Task: estimate the DFT-PBEsol result for the band of the symmetric N-H stretch of hydrogen-bonded NH2 bonded to Si (4 modes per cell) at the reacting site before the step N-H* + Hf(NMe2)4 → N-Hf(NMe2)3* + HNMe2 on β-Si3N4(10-10) with 4.5 NH2 and 4.5 NH per nm² (1.3 nm² cell) (remark: such values missed their lab check in r2SCAN+rVV10).
Answer: harmonic freq. (intensity-weighted avg.) 3264 cm⁻¹

Task: estimate the RPBE at r²SCAN's lattice result for Be on Al's site in alpha-Al2O3 (space group R-3c) (charge +2, C3 symmetry, local vibrational mode: the only one, 2-fold degenerate) (remark: its lab check passed, but had no case like this; the ground state's spin is unsure; may lie within the host's longitudinal optical band).
Answer: wave number within the harmonic approximation 914 cm⁻¹

Task: estimate the rev-vdW-DF2 result for the band of the rock of CH3 bonded to N (mixed with the antisymmetric N-C stretch of CH3 bonded to N; the 3rd highest in wavenumber of 3 such; 5 modes per cell) at the reacting site after the step SiMe2(NMe2)2 → SiMe2(NMe2)* + NMe2* on bare m-HfO2(-111) (1.3 nm² supercell) (remark: such values missed their lab check in r2SCAN+rVV10; the product may have lower forms).
Answer: harmonic freq. (intensity-weighted avg.) 1090 cm⁻¹

Q: What does r²SCAN+rVV10 give for a gain peak (mostly the O-H stretch of OH bonded to Ru and Si) in the infrared difference spectrum (after less before, reacting groups only, field normal to the surface, 20 cm-1 line width) of the step O-Ru(C5H5)* + H2O → O-Ru(OH)* + CpH (earlier: RuCp2 binds at O-H and loses Cp as CpH) on α-cristobalite SiO2(101) slab bearing 4.9 single silanols (≡Si-OH) per square nanometer of surface (1.6 nm² supercell) (remark: such values missed their lab check in r2SCAN+rVV10; the product may have lower forms)?
A: The wave number (harmonic) is 3691 cm⁻¹.

Q: What does DFT-PBEsol give for the band of the bend of SiH bonded to three Si (4 modes per cell) beside the reacting site before the step SiH2Cl2(g) → SiH2Cl* + Cl* (at two bonded surface atoms (bare Si and bare Si)) on H-terminated Si(110) (apart from the reaction site) (1.3 nm² supercell)?
A: The harmonic freq. (intensity-weighted avg.) is 592 cm⁻¹.

Task: estimate the rev-vdW-DF2 result for the band of the bend of CH bonded to two C and Co (mixed with the C-C stretch of CH bonded to two C and Co; the highest in wavenumber of 6 such; 2 modes per cell) at the reacting site after the step CoCp(CO)2 → Co(C5H5)(CO)* + CO* on clean Ru(0001) surface (1.0 nm² supercell) (remark: such values missed their lab check in r2SCAN+rVV10; the product may have lower forms).
Answer: harmonic freq. (intensity-weighted avg.) 1400 cm⁻¹